First-principles data

Na2CdO2 (I4/mmm, no. 139) | HSE06 | calculated band gap 2.7 eV
rhombohedral KNbO3 (R3m) | HSE06 | calculated band gap 3.7 eV
SrBe2N2 (I4/mcm, no. 140) | DD-r2SCANH with spin-orbit coupling | calculated band gap 3.8 eV
Ba2PCl (R-3m, no. 166) | HSE06 | calculated band gap 1.8 eV
SrTiO3 (Cmcm, no. 63) | HSE06 | calculated band gap 3.1 eV [experiment: SrTiO3 (cubic perovskite, Pm-3m): band gap = 3.25 eV]
Y3Sc3CoNi2 (P-62m, no. 189) | r2SCAN | calculated band gap 0.0 eV
CaPtF6 (R-3, no. 148) | HSE06 | calculated band gap 5.0 eV
LiGaCl4 (P21/c) | DD-r2SCANH with spin-orbit coupling | calculated band gap 8.2 eV
YPt2B2C (I4/mmm, no. 139) | r2SCAN | calculated band gap 0.0 eV [experiment: band gap = 0 eV (LuNi2B2C type, a metal, no gap)]
Sr3ErRhO6 (R-3c, no. 167) | r2SCAN (remark: 4f levels left out) | calculated band gap 2.7 eV
ReO3Br (Pmn21) | HSE06 | calculated band gap 2.0 eV
rutile SnO2 | HSE06 | calculated band gap 2.9 eV [experiment: band gap = 3.6 eV (bulk)]
Li5ReO6 (C2/m, no. 12) | HSE06 | calculated band gap 3.6 eV
HfMoS (P4/nmm, no. 129) | HSE06 | calculated band gap 0.0 eV
KGe2N3 (Cmc21) | HSE06 | calculated band gap 3.2 eV
AgMg2InTe4 (I-42m) | HSE06 | calculated band gap 2.0 eV